Calculated properties

Task: estimate the r²SCAN+rVV10 result for a Si dangling bond with mixed back-bonding (two C, one N) near nitrided-SiO₂-covered 4H-SiC(112̄0) (0.6 Å into the 4H-SiC from interface 1, total charge 0, reaction: Si-H + NH3 → Si-NH2 + H2) (remark: one path at one site in one model; a lower spin state wasn't relaxed; not checked against measurements).
Answer: forward energy barrier 3.54 eV and reverse energy barrier 4.26 eV

Task: estimate the r2SCAN result for oxygen vacancy near the interface of (0001)-oriented GaN with Al₂O₃ (1.1 Å into the amorphous Al2O3 from interface 1, the Ga face, (0001), of GaN against Al2O3, total charge 0, reaction: the O vacancy + H2 → 2 H on its cations) (remark: one path at one site in one model; not checked against measurements).
Answer: forward energy barrier 0.40 eV, reverse energy barrier 1.83 eV and energy of the final state relative to the initial state -1.43 eV

Task: estimate the RPBE result for a Si dangling bond (backed by three Si, a centre of the Pb family) near the interface of interface model 2 of SiO₂ on Si(001) (1.1 Å into the Si from interface 1, total charge 0, reaction: Si• + H2 → Si-H + H) (remark: one path at one site in one model; the released atom ends up bonded, not free; the same calculation in HSE06 missed its lab check).
Answer: forward energy barrier 0.72 eV

Q: What does r2SCAN give for Si dangling bond back-bonded to two N and one O near the Si₄O₅N₂/Si(001) interface (4.1 Å into the amorphous Si4O5N2 from interface 1, total charge 0, reaction: Si• + HF → Si-F + H) (remark: one path at one site in one model; not checked against measurements)?
A: The forward energy barrier is 2.05 eV, the reverse energy barrier is 1.56 eV and the energy of the final state relative to the initial state is 0.49 eV.

Q: What does RPBE give for the •Ge≡Ge3 defect near the Al₂O₃/Ge(001) interface (0.7 Å into the Ge from interface 1, the upper (001) face of Ge against Al2O3, total charge 0, reaction: Ge-H → bare Ge + H in a nearby bond) (remark: one path at one site in one model; the bonds that change differ from those named; may include a change elsewhere in the stack; more than one step, with one saddle converged; not checked against measurements)?
A: The forward energy barrier is 0.79 eV and the reverse energy barrier is 0.15 eV.

Task: estimate the r2SCAN result for regular network O atom close to the interface of amorphous SiO₂ on amorphous InGaZnO₄ (4.3 Å into the amorphous InGaZnO4 from interface 2, total charge +1, reaction: O-H → H on another O, sought towards the channel's middle) (remark: one path at one site in one model; not checked against measurements).
Answer: forward energy barrier 0.39 eV

Q: What does r2SCAN give for an O vacancy near the interface of amorphous HfO2 on amorphous In3GaZn2O8 (0.1 Å into the amorphous HfO2 from interface 1, total charge +2, reaction: H in the O vacancy + H on a nearby anion → the vacancy + H2) (remark: one path at one site in one model; not checked against measurements)?
A: The forward energy barrier is 0.46 eV.

Task: estimate the r2SCAN result for a silicon dangling bond with back bonds to two silicon atoms and one oxygen atom near the interface of HfO₂/nitrided SiO₂ on (001) silicon (0.4 Å into the Si from interface 1, the upper (001) face of Si against SiO2, total charge 0, reaction: Si• + H2 → Si-H + H) (remark: one path at one site in one model; the released atom ends up bonded, not free; the same calculation in HSE06 missed its lab check).
Answer: forward energy barrier 0.84 eV

Q: What does RPBE give for an N-Ga3 dangling bond near the polar Al₀.₂₅Ga₀.₇₅N/SiO₂ interfaces (1.0 Å into the Al0.25Ga0.75N from interface 2, the N face, (000-1), of Al0.25Ga0.75N against SiO2, total charge 0, reaction: N• + H2 → N-H + H) (remark: one path at one site in one model; not checked against measurements)?
A: The forward energy barrier is 0.28 eV, the reverse energy barrier is 0.69 eV and the energy of the final state relative to the initial state is -0.41 eV.

Q: What does r²SCAN+rVV10 give for a normal Si–Si bond in the vicinity of the Si₀.₇₅Ge₀.₂₅(001)/SiO₂ interface (Si₀.₇₅Ge₀.₂₅ at the in-plane lattice constant of Si) (1.6 Å into the Si0.75Ge0.25 from interface 1, total charge 0, reaction: Si-Si + HF → Si-F + H-Si) (remark: one path at one site in one model; not checked against measurements)?
A: The forward energy barrier is 1.94 eV.

Task: estimate the r2SCAN result for the •Ge≡Ge3 defect near the GeO₂/Ge(001) interface (1.5 Å into the Ge from interface 2, total charge 0, reaction: Ge-H → bare Ge + H in a nearby bond) (remark: one path at one site in one model; may include a change elsewhere in the stack; more than one step, with one saddle converged; not checked against measurements).
Answer: forward energy barrier 1.63 eV

Task: estimate the r2SCAN result for the •Ge≡Ge3 defect near the SiO₂/Ge(001) interface (0.7 Å into the Ge from interface 1, total charge 0, reaction: Ge• + H2 → Ge-H + H) (remark: one path at one site in one model; not checked against measurements).
Answer: forward energy barrier 1.54 eV, reverse energy barrier 0.04 eV and energy of the final state relative to the initial state 1.50 eV